Calculated properties

Calculations on Sc$_{2}$TaNbN$_{4}$ (space group P3m1) (P = 7.5 GPa) with DFT-LDA yield a D(E) averaged from about 0.4 eV below to about 0.4 eV above E$_{F}$ of 0.120 states/eV per atom.
With PBE+D3(BJ), we obtain for SnCSi$_{2}$S$_{8}$ (space group P3m1) (remark: doubtful) a D(E) averaged from about 0.4 eV below to about 0.4 eV above E$_{F}$ of 0.595 states/eV per atom.
Calculations on NiCu7In4 (space group P-3m1) (at 16 GPa) with WC yield a D(E) averaged from about 0.4 eV below to about 0.4 eV above E$_{F}$ of 0.245 states/eV per atom.
With rev-vdW-DF2, we obtain for In$_{3}$As$_{2}$Sb (space group P2/m) a D(E) averaged from about 0.4 eV below to about 0.4 eV above E$_{F}$ of 0.520 states/eV per atom.
Calculations on Mo3ReS8 (space group Pmm2) (+1.5% uniaxial strain along [010]) with optB88-vdW yield a D(E) averaged from about 0.4 eV below to about 0.4 eV above E$_{F}$ of 0.240 states/eV per atom.
Calculations on TiRu$_{3}$O$_{8}$ (space group C2/m) with DFT (PBE) yield a D(E) averaged from about 0.4 eV below to about 0.4 eV above E$_{F}$ of 0.722 states/eV per atom.
With rev-vdW-DF2, we obtain for W$_{3}$TiS$_{7}$Se (space group P3m1) a D(E) averaged from about 0.4 eV below to about 0.4 eV above E$_{F}$ of 0.160 states/eV per atom.
With DFT (PBE), we obtain for NaLiTaO$_{2}$ (space group Cm) a D(E) averaged from about 0.4 eV below to about 0.4 eV above E$_{F}$ of 0.277 states/eV per atom.
Calculations on AgMn$_{3}$Fe$_{2}$O$_{8}$ (space group R3m) (P = 3 GPa) with RPBE yield a D(E) averaged from about 0.4 eV below to about 0.4 eV above E$_{F}$ of 0.553 states/eV per atom, a spin polarization around the Fermi energy of -88.54 % and a maximum local spin moment of 3.718 Bohr magnetons.
Calculations on Mg$_{14}$CuCoO$_{16}$ (space group P4/mmm) (ε$_{biax}$ = -3% in the (001) plane) with DFT (PBE) (remark: doubtful) yield a D(E) averaged from about 0.4 eV below to about 0.4 eV above E$_{F}$ of 0.130 states/eV per atom and a spin polarization around the Fermi energy of -5.80 %.
Calculations on Au3PdCu4Sn4 (space group Amm2) (-2.25% uniaxial strain along [100], other dimensions held) with DFT (PBEsol) yield a D(E) averaged from about 0.4 eV below to about 0.4 eV above E$_{F}$ of 0.290 states/eV per atom and a uniaxial stress σ (positive in tension) of -4.699 GPa.
With optB86b-vdW, we obtain for Fe$_{3}$Co$_{4}$Pd$_{5}$ (space group Pmmm) a D(E) averaged from about 0.4 eV below to about 0.4 eV above E$_{F}$ of 0.928 states/eV per atom, a spin polarization around the Fermi energy of -64.62 % and a maximum local spin moment of 3.036 Bohr magnetons.